Task: estimate the hybrid DFT (HSE06) result for Mn on Si's site in ZrSiO4 [I41/amd].
Answer: shortest Mn–O bond length, q = -1 1.81 Å, off-centre displacement of the Mn atom at charge -1 0.00 Å, shortest Mn–O bond length, q = -2 1.91 Å and off-centre displacement of the Mn atom at charge -2 0.00 Å

Task: estimate the DFT (r2SCAN) result for rhodium diffusion by exchange with a vacancy in TaC [No. 225] (occupying the C lattice site, associated with a missing C atom) (remark: not checked against measurements; activation energies built on it missed their lab check).
Answer: migration barrier in all three dimensions 3.09 eV and highest saddle-point energy for solute jumps, relative to the most stable solute–vacancy pair 2.09 eV

Q: What does hybrid DFT (HSE06) give for Tc on Zn's site in wurtzite ZnO (charge +1, spin 2, about Cs symmetry, nucleus: Zn with 4 O at 1.95 to 2.01 Å, 3.06 Å from the atom with the most spin)?
A: The ⁶⁷Zn quadrupolar coupling constant CQ is 17.4 MHz, the electric field gradient asymmetry parameter is 0.09, the Voronoi spin population of the atom is 0.005 electrons, the s contribution to the site's PAW-sphere spin magnetisation is 0.003 electrons and the atomic d spin population ρd (PAW sphere) is 0.002 electrons.

Q: What does rev-vdW-DF2//r²SCAN+rVV10 give for the etch step (*O)3Si(OCH3) + HF(g) → (*O)3SiF + CH3OH(g) (HF replacing OCH3) on (101) face of α-cristobalite SiO₂ carrying 4.9 OCH₃ per nm² (computational cell spanning 1.63 nm² in the surface plane) (remark: r2SCAN+rVV10 missed its lab check on barriers)?
A: The activation energy Ea with respect to the adsorbed reactant state is 1.13 eV, the ETS (relative to separated reactants) is 0.66 eV and the reverse barrier height measured from the adsorbed product state is 1.27 eV.

Q: What does hybrid DFT (HSE06) give for a Hᵢ-Ge_La pair in hexagonal La₂O₃ (charge +1, spin 1/2, about Cs symmetry, nucleus: La with 7 O at 2.34 to 2.66 Å, 3.45 Å from the atom with the most spin) (remark: this charge is never the stable one; the isotropic part lacks core polarization)?
A: The ¹³⁹La isotropic hyperfine coupling constant is 14.9 MHz and the anisotropic ¹³⁹La hyperfine coupling constant b (A∥ = a + 2b) is 0.51 MHz.

Q: What does TASK give for near-interfacial O_i defect in an a-HfO₂/a-InGa₃Zn₂O₈ stack (0.4 Å into the amorphous InGa3Zn2O8 from interface 2, bonded to 1 Ga + 1 Hf + 1 O at charge 0, bonded to 1 Ga + 2 Hf + 1 Zn at charge -2) (remark: one site in one model; shallow levels aren't counted)?
A: The equilibrium charge state for EF = E_VBM of a-InGa₃Zn₂O₈ is 0.00 e and the stable charge q with the Fermi energy at the amorphous InGa₃Zn₂O₈ conduction-band edge is -2 e.

Task: estimate the r²SCAN molecular dynamics result for the recoil ejection of Ge from the surface of H-capped Si₀.₅Ge₀.₅(100)-(2×1) surface (one H per dimer atom) in which 4.9 H per nm² have been exchanged for F (kick along the outward normal to the Ge atom, which has 2 Ge-Si and 1 Ge-Ge bonds to the surface and lies 2.62 Å below the highest atom, 1.22 nm² cell at 0 K, one trajectory after a recoil of 7.486 eV).
Answer: force pulling the Ge atom back toward the surface at 136.3 fs 0.57 eV/Å, force pulling the Ge atom back toward the surface at 173.8 fs 0.39 eV/Å and force pulling the Ge atom back toward the surface at 217.3 fs 0.21 eV/Å

Task: estimate the LAK on r²SCAN geometries result for an O atom (bonded to 1 In and 2 Ga; 2.68 Å from the defect) at an O vacancy (charge +2; the missing O was bonded to 1 In and 2 Ga; nearest metals Ga at 2.4 Å, Ga at 2.6 Å, In at 2.6 Å, In at 3.0 Å and Ga at 3.1 Å) in amorphous In-Ga-O with In:Ga = 1:5 (remark: such values missed their lab check; a learned potential made the glass; includes a lasting rearrangement of the glass).
Answer: ¹⁷O NMR quadrupolar coupling parameter C_Q 5.13 MHz